First-principles data

- orthorhombic PZO, point defect Al_{Pb}, 4h Wyckoff site, 8 O neighbours, mean distance 2.73 Å: hybrid DFT (HSE06) Δr(Al) from the lattice site, q = -1 0.71 Å